Calculated properties

* monoclinic ZrO2 (P21/c), La on Zr's site next to N on O's site, charge 0, on the O site with 4 Zr at 2.15 to 2.27 Å, atom: Zr with 6 O at 2.02 to 2.35 Å and 1 N at 2.11 Å, 2.1 Å from the defect: r2SCAN ΔSCF (remark: such values missed their lab check, which had only other elements) ΔE_B(Zr 3d) relative to the perfect crystal -0.37 eV, initial-state component of the zirconium 3d XPS chemical shift, referenced to the defect-free host -0.30 eV, screening contribution to the Zr 3d binding-energy shift with respect to the pristine crystal -0.07 eV
* Zn-site-doped ZnSe (F-43m) with 6.9×10²⁰ Al atoms per cm³ (3.12% of that sublattice), neutral dopants in a periodic supercell, undoped r2SCAN lattice parameters, without SOC: TASK on r2SCAN geometries (remark: the same calculation in HSE06 missed its lab check) increase in the optical gap ΔE_g,opt (undoped host, rigid bands, equal electron density) 1.156 eV, rigid-band conductivity effective mass of the pure host at the same free-electron density 0.412 m0, unscreened plasma frequency ħω_p (rigid-band model of the undoped host, same electron density) 1.52 eV
* the reaction Al(N(CH3)2)2(Cp)* → Al(N(CH3)2)(Cp)* + N(CH3)2* on Al/Co-terminated CoAl(110): harmonic transition-state theory on RPBE//rev-vdW-DF2 (remark: an adsorbate's ring lies on the surface, and has nearly left its metal) log₁₀(k_−1/s⁻¹), reverse step, per site with θ = 1 for each reacting adsorbate, T = 300 °C 5.6
* H-covered InN(000-1), reaction GaCl3(g) + H* → GaCl2* + HCl(g) (exchange with a surface group; the molecule's Cl atom bonds to the surface group's H atom, and the rest of the molecule stays on the surface) at a surface N atom, H on three top atoms in four, 1.30 nm² cell: transition-state theory on RPBE//r2SCAN+rVV10 (remark: not checked against measurements; the saddle may be that of another motion) log10[k(400 °C)/s⁻¹], starting from the adsorbed state -4.5, log10[k(550 °C)/s⁻¹], starting from the adsorbed state -1.0, log10[k(700 °C)/s⁻¹], starting from the adsorbed state 1.4
* zircon-type ZrSiO₄, nitrogen-for-oxygen substitution neighboring a phosphorus-for-silicon substitution (N(O)–P(Si)), charge +1, spin 1/2, about Cs symmetry, nucleus: O with 1 P at 1.54 Å and 2 Zr at 2.20 to 2.42 Å, 2.43 Å from the atom with the most spin: HSE isotropic hyperfine interaction with the oxygen-17 nucleus 0.17 MHz, ¹⁷O anisotropic HFCC A_aniso (A∥ = A_iso + 2A_aniso) -3.56 MHz, eQV_zz/h at the ¹⁷O nucleus -5.27 MHz, asymmetry of the EFG tensor 0.14, atomic spin population (Voronoi partitioning) 0.019 electrons, net p-electron spin within the atom's projector augmented-wave sphere 0.017 electrons
* reaction Sc(acac)3* → Sc(CH3C(O)CHC(CH2)O)(acac)2* + H* on Al/Sc-terminated Al3Sc(111) precovered with 2.5 CH3CH(CH2)CH3 per nm², 2.03 nm² cell, acac: acetylacetonate: optB88-vdW//rev-vdW-DF2 (remark: the same calculation in rev-vdW-DF2 missed its lab check on clean surfaces' barriers) activation barrier relative to the adsorbed reactant 1.09 eV, apparent activation barrier, referenced to the gas-phase reactant -1.75 eV
* HF attack in aqueous solution that breaks the Si–Si bond of the silicon model compound SiH₃-SiH₃, explicit solvation by 6 further H2O, 1 mol dm⁻³ etchant, by an associative mechanism: PBE0-D3(BJ)/SMD//B3LYP-D4 (remark: this method missed its lab check; the change with temperature is unreliable) lg(k/s⁻¹) per bond from Eyring theory at 80 °C and c(etchant) = 1 mol/L -3.5
* thermal Ru ALD (precursor: Ru(cymene)(chd), reactant: O₂, substrate: Ru(101̄1)), doses: 10 Pa for 2 s then 100 Pa for 10 s, with 5 s purges, chd: 1,3-cyclohexadiene, cymene: p-cymene: a mean-field microkinetic model on rev-vdW-DF2 (worse than guessing on published processes) (remark: this model missed its lab check; the model has no sink for the precursor's carbon, so any that stays limits growth; saturation is unsure, as dense layers rebuild the surface; no growth of Ru, with solid RuO2 favoured; that may be false, as this functional puts deposition too far uphill) net growth per cycle of ruthenium at a deposition temperature of 100 °C 0.00 atoms/nm², net growth per cycle of ruthenium at a deposition temperature of 200 °C 0.00 atoms/nm²
* amorphous indium zinc oxide with an atomic In:Zn ratio of 5:1, O atom (of a hydroxyl; neighbours Zn at 2.04 Å (which has 4 O), In at 2.20 Å (6 O), Zn at 2.25 Å (4 O); H at 0.965 Å; 0.97 Å from the defect) at interstitial H (charge +1; as a hydroxyl; nearest metals Zn at 2.6 Å, In at 2.7 Å, Zn at 2.8 Å, In at 2.9 Å and In at 3.2 Å), broadened by 1 eV, energy scale aligned to the experimental peak of ZnO: r2SCAN with a full core hole (remark: not checked against measurements; a learned potential made the glass) peak absorption cross section at the oxygen K edge (1st peak out of 2) 1.53 Mb, X-ray absorption cross-section σ at the 2nd of 2 O K-edge peaks 0.46 Mb
* TaN (Fm-3m), free-standing 3.08 nm thick (100) film, 14 atomic layers, 300 K, current along [011]: RPBE on rescaled r2SCAN geometries (remark: not checked against measurements; partly reconstructed from the ideal cut) ballistic conductance per unit width at E − E_F = -0.2 eV 55.6 G₀/nm, ballistic conductance per unit width at E − E_F = -0.1 eV 58.0 G₀/nm, ballistic conductance per unit width at E − E_F = +0.1 eV 59.2 G₀/nm, ballistic conductance per unit width at E − E_F = +0.2 eV 58.6 G₀/nm
* zirconium disilicide (ZrSi₂) (Cmcm), isolated [001] wire in vacuum, 1.32 nm in diameter,, 30 atoms/cell, cell formula Zr₁₀Si₂₀, 300 K, I ∥ wire axis: PBEsol on rescaled r2SCAN geometries (remark: not checked against measurements) ballistic conductance at -0.2 eV relative to the Fermi level 5.01 G₀, ballistic conductance at -0.1 eV relative to the Fermi level 4.33 G₀, ballistic conductance at +0.1 eV relative to the Fermi level 5.52 G₀, ballistic conductance at +0.2 eV relative to the Fermi level 7.21 G₀
* near-interface V_Si for SiO₂ on polar-face 4H-SiC (model 4), SiC side of interface 2 between C-face 4H-SiC(0001̄) and SiO₂, depth 1.3 Å, site with bonds to 4 C: HSE (remark: one site in one model; the defect moves or rebonds away from this site; this method missed its lab check) A_iso(C1̄3) at the site of maximum spin density, q = +1 114.9 MHz
* AlP (F-43m) with Mg on 3.12% of the Al sites (7.6×10²⁰ cm⁻³), periodic array of neutral dopants, at the undoped r2SCAN lattice, no spin-orbit coupling: HSE06 on r2SCAN geometries (remark: not checked against measurements) shift caused by doping in the lowest of the levels split from the top of the valence band -0.435 eV, spectral weight in the lowest-energy level arising from valence band edge splitting 8 %, valence band edge shift due to doping (second split component from the bottom) 0.107 eV, spectral weight of the second-lowest VBM-derived level 91 %
* amorphous-phase Ti₄₅C₃₀N₂₅, melt-quench model: GGA-PBEsol (remark: some light atoms bonded to each other; a learned potential made the glass) mass-to-volume ratio m/V 4.58 g/cc
* zinc-blende InP (F-43m), S on P's site next to a vacancy of In, charge 0, spin 1, about Cs symmetry, nucleus: S with 3 In at 2.54 to 2.55 Å, part of the defect, 4.33 Å from the atom with the most spin: DD-PBE0 on HSE06 geometries (remark: the ground state is unsure; the isotropic part lacks core polarization) isotropic ³³S hyperfine constant 0.42 MHz, dipolar part T of the ³³S hyperfine tensor (A∥ = A_iso + 2T) 0.34 MHz
* added nickel atom in amorphous SiOₓ at x = 1.75, for q = -1, averaged over cells with only the lowest-energy site of each counted: r²SCAN (remark: the glass is a bond-switching model) net magnetic moment (spin) 1 Bohr magnetons
* noncrystalline SiO₂ with a mixed termination of Me3SiO (2.1 per nm²) and OH (2.1 per nm²), etch step (*O)3Si(OSi(CH3)3) + H2O(g) → (*O)2Si(OH)(OSi(CH3)3) + *OH (H2O breaking the Si-O back bond), surface Si with pre-reaction bonds to O of 1.59, 1.61, 1.65 and 1.65 Å, of which the 1.65 Å one breaks, lateral cell area 1.45 nm²: HSE06-D3(BJ)//r2SCAN+rVV10 with a ωB97M-V cluster correction (remark: r2SCAN+rVV10 missed its lab check on barriers; one patch of a glass that a learned potential made; one site of one small amorphous model) intrinsic activation barrier (referenced to the adsorbed reactants) 1.23 eV, E(TS) − E(separated reactants) 0.91 eV, ΔE‡_rev 1.92 eV
* amorphous indium gallium oxide with an atomic In:Ga ratio of 2:1, O atom (bonded to 2 In and 1 Ga at 1.76 to 2.16 Å), sample 7, generated by quenching, no defect introduced: HSE06 on r2SCAN geometries (remark: such values missed their lab check; a learned potential made the glass; the sign means little, as η is near 1) nuclear quadrupole coupling constant C_Q of ¹⁷O 5.80 MHz
* WO₃ model cluster WO₂(OH)-OWO₂OH at the second intermediate of its tungsten–oxygen bond cleavage by HF in aqueous medium, 3 further explicit waters, etchant at 1 mol/L, a path on which the metal first binds the new group; at this point: with the bond whole and a new group other than water on the metal: B3LYP-D4/C-PCM tungsten–oxygen separation along the bond to the leaving group 2.288 Å, W-F bond length (entering group) 1.934 Å, angle subtended at the central atom by the added group and the leaving group 78 °
* pristine molybdenum (110) substrate, Co atom (in C11H10Co2O5; bonded to 4 C and Co, and to 2 Mo of the surface) of the adsorbed product of the step CCTBA → CO* + C11H10Co2O5* (CCTBA dissociates at its Co-C bond), surface coverage 0.89 nm⁻²: r2SCAN ΔSCF on r2SCAN+rVV10 geometries (remark: not checked against measurements; the product may have lower forms; less sure for a transition metal in a compound) core-level Co 2p3/2 binding-energy shift (relative to Co bonded to 5 C and Co in gaseous CCTBA, after adding the adsorbate-free surface's work function) -3.28 eV, initial-state part of the Co 2p3/2 shift (relative to Co bonded to 5 C and Co in gaseous CCTBA, after adding the adsorbate-free surface's work function) -0.77 eV, final-state (screening) part of the Co 2p3/2 shift (relative to Co bonded to 5 C and Co in gaseous CCTBA, after adding the adsorbate-free surface's work function) -2.51 eV
* F at the Σ5(001) twist GB in fcc Cu, solute coverage 1.56 atoms/nm²: r²SCAN (remark: this method missed its lab check) segregation energy at the most favorable segregation site, referenced to the lowest-energy bulk Cu site (negative means segregation is favorable) -0.75 eV
* copper dialuminide (CuAl₂) (I4/mcm), vacancy-assisted potassium migration, replacing aluminum, with an aluminum-site vacancy as its partner: PBEsol on r2SCAN geometries (remark: the same calculation in r2SCAN missed its lab check) activation energy for diffusion with a frozen-in vacancy concentration 0.58 eV
* cobalt (Co) (P6₃/mmc), (0001)[11̄00] shear loading, all other σ_ij = 0: GGA-PBEsol shear stress (true) at 14% applied shear strain 4.11 GPa
* aqueous cleavage of the Si-H bond of Si-H on the dimer of a nine-atom cage cut from Si(100) and capped with H (a cluster model of silicon) by water (helped by NH3), explicit solvation by 3 further H2O, 1 mol dm⁻³ etchant, associative mechanism as an alternative to the lowest route found: PBE0-D3(BJ)/SMD//B3LYP-D4 (remark: this method missed its lab check) Gibbs free energy barrier at 25 °C (largest rise from the reactants or any preceding minimum) 101.1 kJ/mol
* bare TiO₂-terminated tetragonal SrTiO₃(001) after adsorption of 7.4 HBr per nm², A = 1.21 nm² per surface cell: r2SCAN+rVV10 (remark: a rebuilt layer, which a real surface needn't reach) mean d(O–Ti) of intact back bonds before modification (lifted surface O bearing 2 added H) 1.847 Å, average post-modification O–Ti bond distance over the unbroken backbonds of lifted surface O coordinated to 2 added H 2.100 Å
* reaction Co(Me-amd)2* → Co(CH3NC(CH3)NCH2)(Me-amd)* + H* on Co/Si-terminated CoSi(100) precovered with 2.6 Me-amd per nm², 1.56 nm² cell, Me-amd: N,N'-dimethylacetamidinate: rev-vdW-DF2 (remark: this method missed its lab check on clean surfaces' barriers; the surface itself rearranges; the layer rearranges into a higher form than its reference, and a lower one may exist; any barrier to entering the layer is left out) apparent activation barrier, referenced to the gas-phase reactant -0.44 eV
* SiH₂-elimination step cyclo[C(CH₃)(SiH₂)CHCHCHCH]* → (MeCp)* + SiH₂* on an Si-terminated HfSi(210) slab (cell axes ordered b < c < a): RPBE//rev-vdW-DF2 (remark: not checked against measurements) energy of reaction with all species adsorbed separately -1.07 eV
* layered hexagonal (held flat) Al0.75Sc0.25N with Mg on 2.08% of the cation sites and Zr on 2.08% of the cation sites, stress-free, one quasi-random Al34Sc12ZrMgN48 cell: DFT-LDA (remark: the same calculation in HSE06 missed its lab check) theoretical energy band gap (counting any defect levels) 1.75 eV
* a (100) superlattice of rutile TiO2 and ZrO2, 7 and 1 cation planes in turn, stress-free, space group P2/m, the ideal rutile cell's axes: DFT-LDA (remark: not checked against measurements; the rutile cell can't hold a distortion that may lower it; functionals disagree on whether it's polar; undoped rutile TiO2 comes out much too soft) P_ion (formal charges) 0.0 μC cm⁻²
* N on O's site near the interface of SiO2 on Si(001), 0.5 Å into the amorphous SiO2 from interface 2, at a site bonded to 2 Si: HSE (remark: one site in one model; this method missed its lab check) charge transition level above the Si VBM for 0 → -1, at the fixed geometry of the initial charge state 0.24 eV, E_rel (q: 0 → -1, after the vertical transition) 0.13 eV, charge transition level above the Si VBM for -1 → 0, at the fixed geometry of the initial charge state 0.04 eV, E_rel (q: -1 → 0, after the vertical transition) 0.07 eV, configuration coordinate displacement ΔQ for the 0/-1 transition 1.1 amu^½ Å
* periodic bulk crystal of GaF₃ (R-3c), etch reaction GaF3(s) + 2 CO(g) → GaF3(CO)2(g): HSE06-D3(BJ)//r2SCAN+rVV10 (remark: only r2SCAN+rVV10 has a lab check's verdict) overall reaction energy per atom removed 1.65 eV
* amorphous Al2O3 on amorphous InGaZn4O7, Zn atom (bonded to 4 O at 1.91 to 2.15 Å; 2.1 Å from the defect's centre; 0.1 Å into the amorphous Al2O3 from the interface) at an O vacancy (charge +2; 1.0 Å into the amorphous InGaZn4O7 from the interface) in a stack: r2SCAN ΔSCF on HSE06 geometries (remark: atoms' shifts narrowly missed their lab check; one small model of the interface; includes a wider rearrangement of the stack; includes this model's interface dipole) Zn 2p BE shift (reference: mean peak position inside the amorphous InGaZn₄O₇, defect absent) 1.25 eV